Simulation summary

[(RPA+rSE)@PBEsol//r²SCAN+rVV10] initially bare α-Al2O3(1-102), after replacing 6.6 O per nm² by 2 Cl each, reaction O(surface) + 2 HCl(g) → 2 Cl(surface) + H2O(g), 1.22 nm² cell (remark: not checked against measurements; a rebuilt layer, which a real surface needn't reach): mean reaction energy (from zero up to this coverage) = -0.52 eV
[r²SCAN+rVV10//rev-vdW-DF2] Si2H6 adsorbed on Si-terminated IrSi(011) (b < a < c) precovered with 7.6 Si nm⁻², slab cell with a surface area of 1.57 nm² (remark: the same calculation in rev-vdW-DF2 missed its lab check on clean surfaces): adsorption energy (negative if bound) = -0.45 eV
[LAK on r²SCAN geometries] Ga2O3 in the amorphous state, O atom (bonded to 3 Ga at 1.84 to 1.87 Å), melt-quench model no. 8, without defects (remark: such values missed their lab check; a learned potential made the glass): quadrupole coupling C_Q of ¹⁷O = 3.66 MHz
[ωB97M-V//r²SCAN+rVV10] GaN(0001) with every top Ga atom capped, three in four by OH and one in four by H2O, reaction O-H* + SiH3(NiPr2) → O-SiH3* + HNiPr2 (first ligand exchange), in-plane supercell area 1.05 nm² (remark: not checked against measurements; the polar slab has an unscreened field): adsorption energy before reaction (negative if bound) = -0.61 eV, reaction energy (from the separated reactants to the separated products, at the best site found) = -0.75 eV
[DFT-r2SCAN] amorphous In-Ga-Zn oxide (In:Ga:Zn = 1:4:1), O atom (bonded to 2 In and 2 Ga; 2.69 Å from the defect) at an O vacancy (charge 0; the missing O was bonded to 2 Ga and 1 Zn; nearest metals Ga at 1.6 Å, Zn at 1.7 Å, Ga at 2.2 Å, Ga at 2.6 Å and In at 3.3 Å) (remark: not checked against measurements; a learned potential made the glass; with the core hole its sign may differ): initial-state O 1s binding-energy shift (relative to its element's mean in the defect-free film) = 0.26 eV, initial-state O 1s binding-energy shift (relative to the same atom without the defect) = -0.04 eV
[binary-encounter-Bethe (BEB) theory on G0W0 levels//ωB97X-D3(BJ)] gaseous Ta(NtBu)(NEtMe), name: (tert-butylimido)(ethylmethylamido)tantalum (remark: not checked against measurements): peak total electron-impact ionization cross section = 32.4 Å², electron energy at the peak of the ionization cross section = 68 eV
[DFT-r2SCAN] Ru [P63/mmc], Mn-Mn pair (Mn on Ru's site), 96-site supercell, 4.25 Å apart, on lattice sites 4.27 Å apart, sharing 3 host neighbours, parallel moments: change in the relaxation volume on pairing = -0.1 Å³, largest displacement of a host atom = 0.01 Å, Bader charge of Mn = 0.68 e, shortest Mn-Ru distance = 2.64 Å, displacement of Mn off the lattice site = 0.01 Å
[r²SCAN on HSE06 geometries] ZrSiO4 [I41/amd], N on O's site next to P on Si's site, charge +1, spin 1/2, about Cs symmetry, nucleus: N with 1 P at 1.63 Å and 2 Zr at 2.26 to 2.33 Å, part of the defect and with the most spin: quadrupole coupling eQVzz/h of ¹⁴N = 5.23 MHz, net spin on the atom (in its Voronoi cell) = 0.813 electrons
[ωB97X-D3(BJ)] the transition state of the gas-phase protolysis MoH2(EtCp)2 + CH3OH → MoH(CH3O)(EtCp)2 + H2, singlet path: Mo-H distance (breaking bond) = 2.39 Å, Mo-H Mayer bond order (breaking bond) = 0.33, H-O distance (breaking bond) = 1.36 Å, H-O Mayer bond order (breaking bond) = 0.24, Mo-O distance (forming bond) = 2.69 Å, Mo-O Mayer bond order (forming bond) = 0.31
[r²SCAN+rVV10] 6-layer WS2 in the AbA CaC AbA BcB AbA BcB stacking sequence, stacking sequence read from the bottom up, capital letters denote anions (remark: not checked against measurements): share of the conduction band minimum on layer 5 from the bottom = 9 %, share of the conduction band minimum on layer 6 from the bottom = 2 %
[DFT-r2SCAN] amorphous In-Ga oxide (In:Ga = 2:1), O atom (bonded to 3 In; 3.88 Å from the defect) at an O vacancy holding one H (charge +1; as H on metal; the missing O was bonded to 4 In; nearest metals In at 2.1 Å, In at 2.1 Å, In at 2.4 Å, In at 2.5 Å and Ga at 3.4 Å) (remark: such values missed their lab check; a learned potential made the glass): quadrupole coupling C_Q of ¹⁷O = 4.38 MHz, field-gradient asymmetry η = 0.48
[RPBE on r²SCAN geometries] Ta4N5 [I4/m], Os on Ta's site (remark: not checked against measurements): solution energy (against bulk Os and bulk Ta) = 4.52 eV